Simulation summary

rev-vdW-DF2 on r2SCAN+rVV10 geometries gives one CO2 molecule in amorphous GeS2 (remark: not checked against measurements; a learned potential made the glass; in some cells a structure isn't fully relaxed) a solution energy at the lowest site (from the free gas, negative if bound, median over 5 cells) of -0.32 eV.
rev-vdW-DF2 on r2SCAN+rVV10 geometries predicts that one NH3 molecule in amorphous SiOₓ with x = 1.5 (modelled as Si44O66) (remark: not checked against measurements; the glass is a bond-switching model) has a solution energy at the lowest site (from the free gas, negative if bound, median over 5 cells) of -0.61 eV.